Calculated properties

tetragonal MoSi$_2$(110) (Mo/Si-terminated) with O in a subsurface interstitial site (oxygen overlayer of 5.6 atoms/nm² (3 per cell), most loosely bound atom at its most stable interstitial site within a depth of 2.15 Å, others left adsorbed) was studied in r2SCAN+rVV10 on rescaled rev-vdW-DF2 geometries (remark: the same calculation in rev-vdW-DF2 missed its lab check on pure metals; metastable, as a structure with another adatom moved lies lower), where its energy with respect to surface-adsorbed O equals 1.83 eV.
oxygen interstitial in the subsurface region of Ru(10$\bar{1}$0) (most favorable subsurface site in the 2.15–4.3 Å depth range for the most weakly adsorbed atom at a coverage of 10.1 O atoms per nm² (7 per supercell), the rest left on the surface) was studied in RPBE on rescaled rev-vdW-DF2 geometries (remark: the same calculation in rev-vdW-DF2 missed its lab check on pure metals; metastable, as a structure with another adatom moved lies lower), where its energy with respect to surface-adsorbed O equals 3.04 eV.
oxygen interstitial in the subsurface region of W(110) (most favorable subsurface site in the 2.15–4.3 Å depth range for the most weakly adsorbed atom at a coverage of 5.3 O atoms per nm² (3 per supercell), the rest left on the surface) was studied in r2SCAN+rVV10 on rescaled rev-vdW-DF2 geometries (remark: the same calculation in rev-vdW-DF2 missed its lab check on pure metals; not fully relaxed), where its energy with respect to surface-adsorbed O equals 4.97 eV.